First-principles data

Calculations on monoclinic GaTe (C2/m) (start: r²SCAN) with G₀W₀@r2SCAN yield a minimum direct G0W0 band gap (r2SCAN starting point) of 1.95 eV and a G₀W₀/r²SCAN gap difference Eg(direct) − Eg(fundamental) of 0.02 eV. Measurements on it find a band gap of 1.66 eV (298 K).